{"formula": "gold indium silicide (Au8In2Si)", "sg": "Cm", "xc": "r2SCAN", "PDOS(EF) of gold 5d orbitals per eV per atom of Au": 0.083, "PDOS(EF) of indium 5s orbitals per eV per atom of In": 0.12, "PDOS(EF) of indium 5p orbitals per eV per atom of In": 0.37, "PDOS(EF) of silicon 3p orbitals per eV per atom of Si": 0.31}
{"formula": "EuSb2F12", "sg": "C2", "xc": "r2SCAN+rVV10", "PDOS(EF) of europium 5d orbitals per eV per atom of Eu": 0.002, "PDOS(EF) of europium 4f orbitals per eV per atom of Eu": 2.60, "PDOS(EF) of antimony 5s orbitals per eV per atom of Sb": 0.018, "PDOS(EF) of antimony 5p orbitals per eV per atom of Sb": 0.001, "PDOS(EF) of fluorine 2p orbitals per eV per atom of F": 0.003}
{"formula": "intermetallic KNi2In9", "sg": "P6/mmm", "xc": "r2SCAN", "PDOS(EF) of nickel 3d orbitals per eV per atom of Ni": 0.42, "PDOS(EF) of indium 5s orbitals per eV per atom of In": 0.12, "PDOS(EF) of indium 5p orbitals per eV per atom of In": 0.17}
{"formula": "Sr2Y2Ge2O", "sg": "I4/mmm", "xc": "r2SCAN", "PDOS(EF) of strontium 4d orbitals per eV per atom of Sr": 0.030, "PDOS(EF) of yttrium 4d orbitals per eV per atom of Y": 0.077, "PDOS(EF) of germanium 4s orbitals per eV per atom of Ge": 0.004, "PDOS(EF) of germanium 4p orbitals per eV per atom of Ge": 0.17, "PDOS(EF) of oxygen 2p orbitals per eV per atom of O": 0.013}